Computed values

Task: estimate the B3LYP-D4/C-PCM result for the second intermediate in the aqueous cleavage of the Ge-O bond of Ge(OH)3-OGe(OH)3 (a cluster model of GeO2) by HF2⁻ with NH4⁺ (3 further explicit waters, etchant at 1 mol/L, its parts already together, associative path; at this point: adduct).
Answer: d(Ge–O) for the bond to the leaving group 2.013 Å, interatomic distance between Ge and F in the new bond 1.832 Å and ∠(new ligand–central atom–leaving group) 179 deg

Q: What does B3LYP-D4/C-PCM give for the third TS of the aqueous Ge(OH)₃-OGeH₃ + HF reaction (Ge-O bond-breaking pathway, cluster model of GeO₂) (3 further explicit waters, etchant at 1 mol/L, associative path; at this point: Ge-O breaks)?
A: The d(Ge–O) for the bond to the leaving group is 2.800 Å and the imaginary frequency magnitude is 42 1/cm.

Q: What does B3LYP-D4/C-PCM give for the first intermediate in the aqueous cleavage of the Ge-O bond of Ge(OH)3-OSi(OH)3 (a cluster model of SiGe's oxide) by water (3 further explicit waters, in pure water, associative path; at this point: adduct)?
A: The d(Ge–O) for the bond to the leaving group is 1.843 Å.

Task: estimate the B3LYP-D4/C-PCM result for the first transition state in the aqueous cleavage of the Ge-O bond of Ge(OH)3-OSiH3 (a cluster model of SiGe's oxide) by water (helped by NH3) (3 further explicit waters, etchant at 1 mol/L, associative path; at this point: Ge-O forms and H transfer).
Answer: d(Ge–O) for the bond to the leaving group 1.834 Å, imaginary frequency magnitude 208 1/cm, interatomic distance r(Ge-O) for the developing bond 2.159 Å and angle between the forming bond and the leaving-group bond 175 deg

Q: What does B3LYP-D4/C-PCM give for the third intermediate in the aqueous cleavage of the Ge-O bond of GeCl3-OGeH3 (a cluster model of GeO2) by HF2⁻ (3 further explicit waters, etchant at 1 mol/L, associative path; at this point: adduct)?
A: The d(Ge–O) for the bond to the leaving group is 1.986 Å, the interatomic distance between Ge and F in the new bond is 1.844 Å and the ∠(new ligand–central atom–leaving group) is 87 deg.

Task: estimate the B3LYP-D4/C-PCM result for the first intermediate in the aqueous cleavage of the Ge-O bond of Ge(OH)3-OSiH3 (a cluster model of SiGe's oxide) by HF (3 further explicit waters, etchant at 1 mol/L, associative path; at this point: adduct).
Answer: d(Ge–O) for the bond to the leaving group 1.884 Å, interatomic distance between Ge and F in the new bond 1.883 Å and ∠(new ligand–central atom–leaving group) 180 deg

Task: estimate the B3LYP-D4/C-PCM result for the second transition state in the aqueous cleavage of the Ge-O bond of Ge(OH)3-OGe(OH)3 (a cluster model of GeO2) by acetic acid (3 further explicit waters, etchant at 1 mol/L, associative path; at this point: H transfer).
Answer: d(Ge–O) for the bond to the leaving group 1.920 Å and imaginary frequency magnitude 492 1/cm

Task: estimate the B3LYP-D4/C-PCM result for Ge(OH)₃-OSi(OH)₃ in an aqueous medium (reactant state, dash marks the bond to be attacked).
Answer: d(Ge–O) for the bond to the leaving group 1.778 Å